Computed values

At the r2SCAN+rVV10 level, UCs4S4 (space group I-42m, no. 121) shows an abs(m_spin) on U (SOC) of 1.64 Bohr magnetons and a total ms (with SOC) of 1.92 μB per formula unit.

According to r2SCAN meta-GGA, Pt12Rh3Ni (space group P4/mmm, no. 123) has an abs(m_spin) on Ni (SOC) of 1.01 Bohr magnetons, an abs(m_spin) on Pt (SOC) of 0.23 Bohr magnetons and a total ms (with SOC) of 5.07 μB per formula unit.

According to r2SCAN meta-GGA, PuTlLi2O6 (space group R3, no. 146) has an abs(m_spin) on Pu (SOC) of 1.09 Bohr magnetons.

According to r2SCAN+U+rVV10, Rb2HgMnBr6 (space group C2/m) has an abs(m_spin) on Mn (SOC) of 4.51 Bohr magnetons.

According to r2SCAN+U, MnTlKF6 (space group P-31c, no. 163) has an abs(m_spin) on Mn (SOC) of 4.27 Bohr magnetons and a total ms (with SOC) of 5.00 μB per formula unit.

At the r2SCAN meta-GGA level, Ir2RhFe (space group I4/mmm, no. 139) shows an abs(m_spin) on Fe (SOC) of 3.19 Bohr magnetons and a total ms (with SOC) of 3.46 μB per formula unit.

According to r2SCAN+rVV10, UGa2KCl8 (space group P2/m, no. 10) has an abs(m_spin) on U (SOC) of 1.02 Bohr magnetons.

According to r2SCAN meta-GGA, Ru2BiBa3O9 (space group C2/c, no. 15) has an abs(m_spin) on Ru (SOC) of 1.38 Bohr magnetons.

According to r2SCAN meta-GGA, AgPtP2O8 (space group P-1, no. 2) has an abs(m_spin) on Ag (SOC) of 0.22 Bohr magnetons and a total ms (with SOC) of 0.88 μB per formula unit.

At the r2SCAN+rVV10 level, Np3Te4 (space group I-43d, no. 220) shows an abs(m_spin) on Np (SOC) of 3.86 Bohr magnetons and a total ms (with SOC) of 12.61 μB per formula unit.

According to r2SCAN meta-GGA, Cu2NiSnSe4 (space group P1) has an abs(m_spin) on Ni (SOC) of 1.21 Bohr magnetons.

At the r2SCAN+U level, Fe2Ac3LiO9 (space group P-3m1, no. 164) shows an abs(m_spin) on Fe (SOC) of 3.38 Bohr magnetons and a total ms (with SOC) of 7.99 μB per formula unit.